DFT results

crystal & space group & method & splitting of the top two valence bands [eV] \\
\hline
monoclinic Ag$_{2}$Al$_{2}$SnS$_{6}$ & C2/m & r²SCAN & 0.17 \\
monoclinic KNaBi$_{2}$Cl$_{8}$ & P2/m & r²SCAN+rVV10 & 0.05 \\
rhombohedral TmCd$_{2}$SbO$_{6}$ & R3 & r²SCAN & 0.00 \\
monoclinic YAgS$_{2}$ & P2/m & r²SCAN & 0.09 \\
tetragonal FrTl$_{2}$NbS$_{4}$ & I$\bar{4}$2m & r²SCAN+rVV10 & 0.17 \\
monoclinic Tl$_{5}$BrF$_{4}$ & C2/m & r²SCAN+rVV10 & 0.80 \\
orthorhombic KGeON & Pca2$_{1}$ & r²SCAN & 0.04 \\
Rb2CuVS4 & Fddd & r²SCAN+rVV10 & 0.00 \\
monoclinic thulium oxyorthosilicate & P2$_{1}$/c & r²SCAN & 0.00 \\
triclinic C$_{6}$S$_{4}$I$_{4}$ & P$\bar{1}$ & r²SCAN+rVV10 & 0.43 \\
monoclinic NaYSiS$_{4}$ & P2$_{1}$/m & r²SCAN & 0.28 \\
monoclinic Sr$_{2}$GeS$_{8}$O$_{28}$ & P2$_{1}$/c & r²SCAN & 0.00 \\
monoclinic KSr(NH$_{2}$)$_{3}$ & P2$_{1}$/c & r²SCAN & 0.00 \\
cubic Fr$_{2}$KScF$_{6}$ & Fm$\bar{3}$m & r²SCAN & 0.00 \\
anti-K2NiF4-type Ba$_{4}$As$_{2}$O & - & r²SCAN+rVV10 & 0.00 \\
triclinic C$_{10}$H$_{9}$NO$_{3}$ & P$\bar{1}$ & r²SCAN+rVV10 & 0.02 \\
tetragonal Cs$_{2}$RbMg$_{2}$Br$_{7}$ & I4/mmm & r²SCAN+rVV10 & 0.00 \\
hexagonal Na$_{3}$Sr$_{3}$GaP$_{4}$ & P6$_{3}$mc & r²SCAN+rVV10 & 0.14 \\
Ag9Si2O8(NO3) & P1 & r²SCAN & 0.06 \\
cubic Cu$_{6}$ZrWS$_{8}$ & F$\bar{4}$3m & r²SCAN & 0.00 \\
Ba4As2S & Fd-3m & r²SCAN+rVV10 & 0.00 \\
triclinic (XeF$_{2}$)(N$_{2}$O$_{4}$) & P$\bar{1}$ & r²SCAN+rVV10 & 0.85 \\
monoclinic C$_{17}$H$_{17}$ClN$_{2}$O$_{2}$ & Pc & r²SCAN+rVV10 & 0.00 \\
La6Ge3Se14 & P3 & r²SCAN+rVV10 & 0.74 \\